Simulation summary

TiMoSe₂Te₂ (P3m1), I atom occupying a Te lattice site (next to 3 Mo), 12.5% I by optB88-vdW → density of states within about 0.4 eV of the Fermi level 0.577 states/eV per atom
TaSiTe (P4/nmm) by r2SCAN+rVV10 → density of states within about 0.4 eV of the Fermi level 0.407 states/eV per atom
YFe2Ge2 (I4/mmm), As substituting for Ge, 25% As by r2SCAN → density of states within about 0.4 eV of the Fermi level 0.758 states/eV per atom, spin polarisation near the Fermi level -41.16 %, net spin moment of the cell 8.02 μB, largest spin moment on one atom 2.136 μB
intermetallic TaVW₄ (P4/mmm), neutral antisite Ta on the W sublattice (next to 4 Ta, 1 V and 9 W), 24-atom cell by AM05 → density of states within about 0.4 eV of the Fermi level 0.555 states/eV per atom
titanium tantalum niobium germanide (Ti₃Ta₂NbGe₄) (Amm2) by PBEsol → density of states within about 0.4 eV of the Fermi level 0.407 states/eV per atom, energy of mixing from Ti3Ta3Ge4 and Ti3Nb3Ge4 in the Amm2 structure -8.668 meV/atom
A15 V3Au (Pm-3n), Li substituting for Au, 1 in 8 by r2SCAN+D3(BJ) → density of states within about 0.4 eV of the Fermi level 1.228 states/eV per atom
intermetallic NiCu₅Al₄ (P3m1), Sn atom occupying an Al lattice site (site 1 of 4), 8.33% Sn by HSE12s (remark: doubtful: the cells may be in different spin or electronic states, so their differences needn't come from the stated change) → density of states within about 0.4 eV of the Fermi level 0.259 states/eV per atom
La₂SeS (P4/mmm) by r2SCAN+D3(BJ)-ATM → density of states within about 0.4 eV of the Fermi level 0.518 states/eV per atom, energy of mixing from LaS and LaSe in the Fm-3m structure 19.76 meV/atom
intermetallic TiCoNiAl (F4̄3m), Pd atom occupying a Co lattice site, 1 in 8 by PBEsol → density of states within about 0.4 eV of the Fermi level 0.865 states/eV per atom
intermetallic YRh₃Sn₂ (P6mm), neutral antisite Rh on the Sn sublattice, 36-atom cell by PBEsol → density of states within about 0.4 eV of the Fermi level 0.533 states/eV per atom
intermetallic Sr₂Ca₆IrPd (Fm3̄m) by HSE06 → density of states within about 0.4 eV of the Fermi level 0.605 states/eV per atom
neptunium selenide (Np₃Se₄) (I4̄3d), P atom occupying a Se lattice site, 12.5% P by AM05 → density of states within about 0.4 eV of the Fermi level 2.585 states/eV per atom, spin polarisation near the Fermi level 94.25 %, net spin moment of the cell 24.98 μB, largest spin moment on one atom 3.947 μB
intermetallic Mn₅Co₂ (C2/c) by SOGGA → density of states within about 0.4 eV of the Fermi level 1.188 states/eV per atom
Fe2Ni7 (P-31m) by r2SCAN → density of states within about 0.4 eV of the Fermi level 0.894 states/eV per atom, spin polarisation near the Fermi level -64.54 %, largest spin moment on one atom 2.996 μB
FeRhS4 (P21/c) by v2-sregTM → density of states within about 0.4 eV of the Fermi level 0.652 states/eV per atom
scandium indium sulfide (Sc₂InS) (R3̄m) by r2SCAN+D3(BJ) → density of states within about 0.4 eV of the Fermi level 0.460 states/eV per atom
vanadium telluride (VTe₂) (P3̄m1), Zr atom occupying a vanadium lattice site, 1 in 9 by BEEF-vdW → density of states within about 0.4 eV of the Fermi level 0.732 states/eV per atom, spin polarisation near the Fermi level 62.68 %, net spin moment of the cell 10.17 μB, largest spin moment on one atom 1.495 μB
barium scandium tin oxide (Ba₂ScSnO₆) (Fm3̄m) by r2SCAN → density of states within about 0.4 eV of the Fermi level 0.716 states/eV per atom
Hf₂Ta₂C₃N (Pmmm), neutral Hf monovacancy (next to 4 C and 2 N), 32-atom cell by r2SCAN+SOC → density of states within about 0.4 eV of the Fermi level 0.184 states/eV per atom
intermetallic CaCoGa₄ (P2₁/m) by r2SCAN+rVV10 → density of states within about 0.4 eV of the Fermi level 0.497 states/eV per atom
Sn₅Ge₅Si₂ (Cm), neutral antisite Si on the Ge sublattice (next to 2 Ge and 2 Sn), 36-atom cell by optB88-vdW → density of states within about 0.4 eV of the Fermi level 0.081 states/eV per atom
zirconium tantalum carbide (Zr₃Ta₅C₈) (Cm), neutral Ta monovacancy (site 2 of 5), 48-atom cell by HSE03 → density of states within about 0.4 eV of the Fermi level 0.208 states/eV per atom
intermetallic ZrTi₃Pd₁₂ (P4/mmm), neutral Pd monovacancy (site 3 of 5), 32-atom cell by HSE06 → density of states within about 0.4 eV of the Fermi level 0.516 states/eV per atom
B2 MnPd (Pm3̄m), Si atom occupying a Pd lattice site, 1 in 16 by PBEsol → density of states within about 0.4 eV of the Fermi level 0.648 states/eV per atom, net spin moment of the cell 0.000 μB, largest spin moment on one atom 3.821 μB
ScCo4Al8 (I4/mmm), neutral Al vacancy (next to 5 Al, 4 Co and 1 Sc), 26-atom cell by HSE06 → density of states within about 0.4 eV of the Fermi level 0.386 states/eV per atom
hafnium niobium antimonide (HfNb₂Sb) (Cmcm), Sn atom occupying a Sb lattice site, 25% Sn by LDA (VWN) → density of states within about 0.4 eV of the Fermi level 0.755 states/eV per atom
zirconium titanium nitride (ZrTi₂N₄) (Cmcm) by PBEsol → density of states within about 0.4 eV of the Fermi level 0.104 states/eV per atom
intermetallic YZn₂Al₂ (Fmmm) by PBEsol+SOC → density of states within about 0.4 eV of the Fermi level 0.275 states/eV per atom
Ag5In2Sn (Pmmm), neutral Ag vacancy (site 2 of 4), 32-atom cell by r2SCAN+SOC (remark: doubtful: the k-mesh, or the interpolation on it, may be too coarse) → density of states within about 0.4 eV of the Fermi level 0.321 states/eV per atom
intermetallic Mg₁₄YSc (P4/mmm), In atom occupying a Mg lattice site (next to 8 Mg), 3.57% In by r2SCAN → density of states within about 0.4 eV of the Fermi level 0.494 states/eV per atom
TiNiAl5 (P4/mmm) by PBEsol → density of states within about 0.4 eV of the Fermi level 0.485 states/eV per atom
Y₅TeSe₅ (P1̄) by MGGAC → density of states within about 0.4 eV of the Fermi level 0.337 states/eV per atom